Calculated properties

r2SCAN ΔSCF predicts that a random atom in amorphous In-Zn mixed oxide with a molar In-to-Zn ratio of 2:1 (defect-free) (remark: not checked against measurements; a learned potential made the glass) has an average In 3d chemical shift from the mean indium binding energy in the defect-free film (4 sites) of -0.10 eV, a minimum ΔEB(In 3d) over 4 sites, referenced to the mean for In in the defect-free film of -0.26 eV, an In 3d chemical shift with respect to the average In 3d binding energy in the defect-free film, highest of 4 sites of 0.04 eV, a 1-sigma scatter of the indium 3d core-electron binding energy shift (ΔCEBE) across 4 sites of 0.12 eV, an average O 1s chemical shift from the mean oxygen binding energy in the defect-free film (16 sites) of 0.00 eV and a minimum ΔEB(O 1s) over 16 sites, referenced to the mean for O in the defect-free film of -0.53 eV.
HSE06 ΔSCF on r2SCAN geometries gives the nearest metal to an H on metal at an O vacancy holding two H (charge 0) in amorphous mixed oxide of indium, gallium and zinc in the atomic proportions 10:1:1 (remark: not checked against measurements; a learned potential made the glass) an average In 3d chemical shift at 7 indium sites from the mean indium binding energy in the defect-free film of 0.02 eV, a min. ΔBE(In 3d) (7 In sites, vs. mean In BE of the defect-free film) of -0.24 eV, an Eb(In 3d, highest of 7 In sites) − Eb(In 3d, defect-free film mean) of 0.34 eV and a site-to-site variation (1σ) in the In 3d core-level shift across the 7 sites where the atom in question is In of 0.25 eV.
LAK ΔSCF on r2SCAN geometries predicts that an In atom (neighbours O at 2.02, 2.05, 2.12 and 2.22 Å; nearest metal Zn at 3.28 Å; 3.05 Å from the defect) at an O vacancy (charge +2; the missing O was bonded to 3 In and 1 Ga; nearest metals In at 2.1 Å, Ga at 2.3 Å, In at 2.5 Å, In at 3.0 Å and Ga at 3.3 Å) in amorphous InGaZnO4 (a-InGaZnO4) (remark: not checked against measurements; a learned potential made the glass; includes a lasting rearrangement of the glass; without the cell's charged background, about 0.2 eV higher per unit of positive charge) has an In 3d core-level binding energy shift relative to the In average in the defect-free film of 0.47 eV.
r2SCAN ΔSCF gives an In atom (with a share of the trapped electrons; neighbours O at 2.11, 2.18, 2.34 and 2.39 Å; nearest metal Ga at 2.70 Å; 2.01 Å from the defect) at an O vacancy (charge 0; the missing O was bonded to 3 In and 1 Ga; nearest metals Ga at 1.8 Å, In at 2.0 Å, In at 2.4 Å, In at 2.5 Å and Ga at 3.5 Å) in amorphous mixed oxide of indium, gallium and zinc in the atomic proportions 2:1:2 (remark: not checked against measurements; a learned potential made the glass) an In 3d core-level binding energy shift relative to the In average in the defect-free film of -0.19 eV.
r2SCAN ΔSCF predicts that an In atom (with a share of the trapped electrons; neighbours O at 2.08, 2.11, 2.21 and 2.27 Å; nearest metal In at 3.03 Å; 2.26 Å from the defect) at an O vacancy holding one H (charge -1; as H on metal; the missing O was bonded to 2 In and 1 Ga; nearest metals In at 1.9 Å, Ga at 2.1 Å, In at 2.3 Å, Zn at 2.7 Å and Zn at 3.2 Å) in amorphous mixed oxide of indium, gallium and zinc in the atomic proportions 2:1:1 (remark: not checked against measurements; a learned potential made the glass; it may ionize in a larger cell; metals trap two of the electrons, and in HSE06 such forms are almost never as stable as charge +1; without the cell's charged background, about 0.2 eV higher per unit of positive charge) has an In 3d core-level binding energy shift relative to the In average in the defect-free film of -0.61 eV.
LAK ΔSCF on r2SCAN geometries predicts that an In atom (with a share of the trapped electrons; neighbours O at 2.18, 2.23, 2.25 and 2.60 Å; nearest metal In at 3.07 Å; 1.58 Å from the defect) at an O vacancy holding one H (charge -1; as H on metal; the missing O was bonded to 2 In and 1 Zn; nearest metals In at 1.6 Å, In at 1.8 Å, Zn at 2.3 Å, In at 3.2 Å and In at 3.3 Å) in amorphous In-Zn mixed oxide with a molar In-to-Zn ratio of 1:1 (remark: not checked against measurements; a learned potential made the glass; the structure isn't a minimum in HSE06; it may ionize in a larger cell; metals trap two of the electrons, and in HSE06 such forms are almost never as stable as charge +1; without the cell's charged background, about 0.2 eV higher per unit of positive charge) has an In 3d core-level binding energy shift relative to the In average in the defect-free film of -0.25 eV.
HSE06 ΔSCF on r2SCAN geometries predicts that an In atom (neighbours O at 2.12, 2.12, 2.14, 2.16, 2.29 and 2.36 Å; nearest metal Ga at 3.05 Å; 3.98 Å from the defect) at an O vacancy (charge +2; the missing O was bonded to 2 In and 2 Ga; nearest metals In at 2.2 Å, Ga at 2.4 Å, In at 2.5 Å, Ga at 2.6 Å and Ga at 3.4 Å) in amorphous In-Ga mixed oxide with a molar In-to-Ga ratio of 3:1 (remark: not checked against measurements; a learned potential made the glass; includes a lasting rearrangement of the glass; without the cell's charged background, about 0.2 eV higher per unit of positive charge) has an In 3d core-level binding energy shift relative to the In average in the defect-free film of -0.10 eV.
HSE06 ΔSCF on r2SCAN geometries gives an In atom (with a share of the trapped electrons; neighbours O at 2.05, 2.10, 2.24 and 2.38 Å; nearest metal In at 2.89 Å; 2.71 Å from the defect) at interstitial H (charge -1; as a hydroxyl; nearest metals In at 2.7 Å, In at 2.7 Å, In at 2.8 Å, In at 3.0 Å and In at 3.1 Å) in amorphous In2O3 (a-In2O3) (remark: not checked against measurements; a learned potential made the glass; it may ionize in a larger cell; metals trap two of the electrons, and in HSE06 such forms are almost never as stable as charge +1; without the cell's charged background, about 0.2 eV higher per unit of positive charge) an In 3d core-level binding energy shift relative to the In average in the defect-free film of -0.35 eV.
r2SCAN ΔSCF predicts that an In atom (neighbours O at 2.03, 2.11, 2.18, 2.22 and 2.31 Å; nearest metal In at 3.00 Å; 2.0 Å from the defect) at an O vacancy (charge +2; the missing O was bonded to 2 In and 2 Zn; nearest metals In at 2.0 Å, Zn at 2.4 Å, In at 2.5 Å, Zn at 3.2 Å and Zn at 3.3 Å) in amorphous mixed oxide of indium, gallium and zinc in the atomic proportions 1:1:2 (remark: not checked against measurements; a learned potential made the glass; includes a lasting rearrangement of the glass; without the cell's charged background, about 0.2 eV higher per unit of positive charge) has an In 3d core-level binding energy shift relative to the In average in the defect-free film of 0.39 eV.
r2SCAN ΔSCF predicts that an In atom (with a share of the trapped electrons; neighbours O at 2.13, 2.21 and 2.46 Å; nearest metal Ga at 2.89 Å; 3.28 Å from the defect) at interstitial H (charge -1; as a hydroxyl; nearest metals Ga at 2.4 Å, Zn at 2.6 Å, In at 2.7 Å, Ga at 2.8 Å and In at 2.9 Å) in amorphous mixed oxide of indium, gallium and zinc in the atomic proportions 3:2:1 (remark: not checked against measurements; a learned potential made the glass; it may ionize in a larger cell; metals trap two of the electrons, and in HSE06 such forms are almost never as stable as charge +1; without the cell's charged background, about 0.2 eV higher per unit of positive charge) has an In 3d core-level binding energy shift relative to the In average in the defect-free film of -0.36 eV.
r2SCAN ΔSCF predicts that an In atom (neighbours O at 2.04, 2.11, 2.22 and 2.23 Å; H at 1.84 Å; nearest metal In at 3.14 Å; 1.84 Å from the defect) at an O vacancy holding one H (charge -1; as H on metal; the missing O was bonded to 2 In, 1 Ga and 1 Zn; nearest metals In at 1.8 Å, In at 1.9 Å, In at 2.7 Å, In at 3.3 Å and Ga at 3.6 Å) in amorphous mixed oxide of indium, gallium and zinc in the atomic proportions 5:1:3 (remark: not checked against measurements; a learned potential made the glass; it may ionize in a larger cell; metals trap two of the electrons, and in HSE06 such forms are almost never as stable as charge +1; without the cell's charged background, about 0.2 eV higher per unit of positive charge) has an In 3d core-level binding energy shift relative to the In average in the defect-free film of -0.04 eV.
HSE06 ΔSCF on r2SCAN geometries predicts that an In atom (with a share of the trapped electrons; neighbours O at 2.04, 2.06, 2.08 and 2.13 Å; nearest metal In at 3.02 Å; 2.73 Å from the defect) at an O vacancy (charge 0; the missing O was bonded to 3 In and 1 Zn; nearest metals In at 1.8 Å, Zn at 2.4 Å, In at 2.6 Å, In at 2.7 Å and In at 3.0 Å) in amorphous In-Zn mixed oxide with a molar In-to-Zn ratio of 5:1 (remark: not checked against measurements; a learned potential made the glass; it may ionize in a larger cell) has an In 3d core-level binding energy shift relative to the In average in the defect-free film of 0.36 eV.
HSE06 ΔSCF gives an In atom (bonded to 1 H at 1.72 Å, 1 O at 2.16 Å and 2 P at 2.55 to 2.56 Å; 0.5 Å into the InP from the interface) in a stack of HfO2 on In-terminated InP(001) (remark: atoms' shifts narrowly missed their lab check; one small model of the interface) an In 3d binding energy shift relative to the average inside the InP layer of 0.16 eV.
LAK ΔSCF on r2SCAN geometries gives an In atom (with a share of the trapped electrons; neighbours O at 2.15, 2.23, 2.24, 2.27 and 2.31 Å; nearest metal In at 2.79 Å; 1.99 Å from the defect) at an O vacancy (charge 0; the missing O was bonded to 3 In and 1 Ga; nearest metals In at 1.7 Å, In at 2.0 Å, Ga at 2.2 Å, In at 2.7 Å and Ga at 3.3 Å) in amorphous In-Ga mixed oxide with a molar In-to-Ga ratio of 2:1 (remark: not checked against measurements; a learned potential made the glass; includes a lasting rearrangement of the glass) an In 3d core-level binding energy shift relative to the In average in the defect-free film of -0.01 eV.
r2SCAN ΔSCF on HSE06 geometries predicts that an In atom (bonded to 5 O at 2.06 to 2.25 Å; 2.7 Å from the defect's centre; 0.3 Å into the amorphous InGaZnO4 from the interface) at an O vacancy with added H (charge +3; 0.4 Å into the amorphous InGaZnO4 from the interface) in a stack of simulation model 2 of a non-crystalline SiO2 layer over non-crystalline InGaZnO4 (remark: atoms' shifts narrowly missed their lab check; one small model of the interface; includes a wider rearrangement of the stack; atoms move off their sites; the passivant doesn't stay bonded at the defect; a final state kept from drawing electrons into an empty level) has an In 3d core-level shift (CLS) referenced to the same atom in the defect-free cell of 1.38 eV.
HSE06 ΔSCF gives an In atom (bonded to 6 O at 2.13 to 2.19 Å; 5.0 Å into the amorphous InGa3Zn2O8 from the interface) in a stack of amorphous HfO2 on amorphous InGa3Zn2O8 (remark: atoms' shifts narrowly missed their lab check; one small model of the interface) a ΔEB(In 3d) referenced to the average line position inside the a-InGa3Zn2O8 layer of -0.02 eV.
PBEsol ΔSCF on HSE06 geometries gives an In atom (bonded to 5 O at 2.00 to 2.34 Å; 2.7 Å into the amorphous In3GaZn2O8 from the interface) in a stack of amorphous Al2O3 on amorphous In3GaZn2O8 (remark: atoms' shifts narrowly missed their lab check; one small model of the interface) a ΔEB(In 3d) referenced to the average line position inside the a-In3GaZn2O8 layer of -0.02 eV, a ΔEB(In 3d, initial state) relative to the amorphous In3GaZn2O8 interior mean of -0.10 eV and an In 3d binding-energy shift due to final-state effects (reference: average line inside the amorphous In3GaZn2O8 film) of 0.08 eV.
r2SCAN ΔSCF predicts that the nearest metal to an H on metal at an O vacancy holding one H (charge +1) in amorphous In-Ga mixed oxide with a molar In-to-Ga ratio of 1:1 (remark: not checked against measurements; a learned potential made the glass; without the cell's charged background, about 0.2 eV higher per unit of positive charge; some sites include a lasting rearrangement of the glass) has a min. ΔBE(In 3d) (4 In sites, vs. mean In BE of the defect-free film) of -0.15 eV and an Eb(In 3d, highest of 4 In sites) − Eb(In 3d, defect-free film mean) of 0.31 eV.
LAK ΔSCF on r2SCAN geometries predicts that an In atom (neighbours O at 2.11, 2.15, 2.16, 2.18 and 2.18 Å; nearest metal Ga at 3.06 Å) in amorphous mixed oxide of indium, gallium and zinc in the atomic proportions 2:2:1 (defect-free, quenched sample 2) (remark: not checked against measurements; a learned potential made the glass) has an In 3d core-level binding energy shift relative to the In average in the defect-free film of 0.38 eV.
HSE06 ΔSCF on r2SCAN geometries gives an In atom (with a share of the trapped electrons; neighbours O at 2.11, 2.15, 2.17 and 2.31 Å; nearest metal In at 2.97 Å; 2.84 Å from the defect) at interstitial H (charge -1; as a hydroxyl; nearest metals In at 2.4 Å, Zn at 2.6 Å, In at 2.8 Å, In at 2.8 Å and In at 3.1 Å) in amorphous In-Ga-Zn oxide (In:Ga:Zn = 4:1:1) (remark: not checked against measurements; a learned potential made the glass; metals trap two of the electrons, and in HSE06 such forms are almost never as stable as charge +1; includes a lasting rearrangement of the glass; without the cell's charged background, about 0.2 eV higher per unit of positive charge) an In 3d core-level binding energy shift relative to the In average in the defect-free film of -0.42 eV.
LAK ΔSCF on r2SCAN geometries gives an In atom (with a share of the trapped electrons; neighbours O at 2.21, 2.26, 2.31 and 2.65 Å; nearest metal Zn at 2.97 Å; 2.1 Å from the defect) at an O vacancy holding one H (charge -1; as H on metal; the missing O was bonded to 1 In, 1 Ga and 1 Zn; nearest metals Ga at 2.0 Å, In at 2.1 Å, Zn at 2.4 Å, In at 3.2 Å and Zn at 3.5 Å) in amorphous mixed oxide of indium, gallium and zinc in the atomic proportions 1:1:4 (remark: not checked against measurements; a learned potential made the glass; it may ionize in a larger cell; metals trap two of the electrons, and in HSE06 such forms are almost never as stable as charge +1; without the cell's charged background, about 0.2 eV higher per unit of positive charge) an In 3d core-level binding energy shift relative to the In average in the defect-free film of -0.97 eV.
HSE06 ΔSCF on r2SCAN geometries predicts that an In atom (with a share of the trapped electrons; neighbours O at 2.15, 2.21, 2.21 and 2.25 Å; nearest metal In at 3.01 Å; 1.31 Å from the defect) at an O vacancy (charge 0; the missing O was bonded to 3 In; nearest metals In at 1.3 Å, In at 1.9 Å, In at 2.6 Å, In at 3.6 Å and Zn at 3.8 Å) in amorphous mixed oxide of indium, gallium and zinc in the atomic proportions 3:1:2 (remark: not checked against measurements; a learned potential made the glass) has an In 3d core-level binding energy shift relative to the In average in the defect-free film of -0.29 eV.
HSE06 ΔSCF on r2SCAN geometries predicts that an In atom (with a share of the trapped electrons; neighbours O at 2.13, 2.18 and 2.34 Å; nearest metal Zn at 2.61 Å; 2.87 Å from the defect) at interstitial H (charge -1; as a hydroxyl; nearest metals In at 2.7 Å, In at 2.8 Å, In at 2.9 Å, Ga at 2.9 Å and Zn at 3.1 Å) in amorphous In-Ga-Zn oxide (In:Ga:Zn = 3:1:1) (remark: not checked against measurements; a learned potential made the glass; it may ionize in a larger cell; metals trap two of the electrons, and in HSE06 such forms are almost never as stable as charge +1; includes a lasting rearrangement of the glass; without the cell's charged background, about 0.2 eV higher per unit of positive charge) has an In 3d core-level binding energy shift relative to the In average in the defect-free film of -0.77 eV.
HSE06 ΔSCF gives an In atom (bonded to 6 O at 2.07 to 2.36 Å; 2.8 Å from the defect's centre; 0.5 Å into the amorphous Al2O3 from the interface) at an O vacancy with added N (charge +3; spin moment 2 μB; 2.2 Å into the amorphous Al2O3 from the interface) in a stack of amorphous InGaZnO4 with an amorphous Al2O3 overlayer (remark: atoms' shifts narrowly missed their lab check; one small model of the interface; the mean of any spin-split line; includes a wider rearrangement of the stack; atoms move off their sites; the band offset between the layers probably has the wrong sign) an In 3d core-electron binding energy shift (ΔCEBE), zeroed at the interior average of the amorphous InGaZnO4 film without the defect of 1.35 eV.
HSE06 ΔSCF on r2SCAN geometries predicts that a metal with a share of the trapped electrons at an O vacancy (charge 0) in amorphous In-Ga-Zn oxide (In:Ga:Zn = 1:3:2) (remark: not checked against measurements; a learned potential made the glass) has an Eb(In 3d, highest of 7 In sites) − Eb(In 3d, defect-free film mean) of 0.05 eV, a site-to-site variation (1σ) in the In 3d core-level shift across the 7 sites where the atom in question is In of 0.27 eV, an average Zn 2p chemical shift at 4 zinc sites from the mean zinc binding energy in the defect-free film of -0.10 eV, a min. ΔBE(Zn 2p) (4 Zn sites, vs. mean Zn BE of the defect-free film) of -0.17 eV, an Eb(Zn 2p, highest of 4 Zn sites) − Eb(Zn 2p, defect-free film mean) of 0.03 eV and a site-to-site variation (1σ) in the Zn 2p core-level shift across the 4 sites where the atom in question is Zn of 0.09 eV.
r2SCAN ΔSCF gives an In atom (with a share of the trapped electrons; neighbours O at 2.08, 2.15, 2.16, 2.23 and 2.30 Å; nearest metal In at 2.72 Å; 5.31 Å from the defect) at interstitial H (charge -1; as a hydroxyl; nearest metals Ga at 2.4 Å, In at 2.5 Å, In at 2.8 Å, Ga at 2.9 Å and Ga at 3.0 Å) in amorphous In-Ga oxide (In:Ga = 1:2) (remark: not checked against measurements; a learned potential made the glass; it may ionize in a larger cell; metals trap two of the electrons, and in HSE06 such forms are almost never as stable as charge +1; without the cell's charged background, about 0.2 eV higher per unit of positive charge) an In 3d core-level binding energy shift relative to the In average in the defect-free film of -0.91 eV.
LAK ΔSCF on r2SCAN geometries predicts that an In atom (with a share of the trapped electrons; neighbours O at 2.09, 2.19 and 2.22 Å; nearest metal Zn at 2.75 Å; 2.31 Å from the defect) at interstitial H (charge -1; as a hydroxyl; nearest metals In at 2.3 Å, Zn at 2.4 Å, Zn at 2.5 Å, Zn at 2.5 Å and Zn at 2.6 Å) in amorphous In-Zn mixed oxide with a molar In-to-Zn ratio of 1:5 (remark: not checked against measurements; a learned potential made the glass; metals trap two of the electrons, and in HSE06 such forms are almost never as stable as charge +1; without the cell's charged background, about 0.2 eV higher per unit of positive charge) has an In 3d core-level binding energy shift relative to the In average in the defect-free film of -0.26 eV.
LAK ΔSCF on r2SCAN geometries gives an In atom (with a share of the trapped electrons; neighbours O at 2.14, 2.15 and 2.24 Å; nearest metal Zn at 2.52 Å; 1.83 Å from the defect) at an O vacancy holding one H (charge -1; as H on metal; the missing O was bonded to 1 In, 1 Ga and 1 Zn; nearest metals Zn at 1.8 Å, In at 1.8 Å, In at 2.8 Å, In at 2.9 Å and Ga at 3.1 Å) in amorphous mixed oxide of indium, gallium and zinc in the atomic proportions 4:2:3 (remark: not checked against measurements; a learned potential made the glass; metals trap two of the electrons, and in HSE06 such forms are almost never as stable as charge +1; without the cell's charged background, about 0.2 eV higher per unit of positive charge) an In 3d core-level binding energy shift relative to the In average in the defect-free film of -0.54 eV.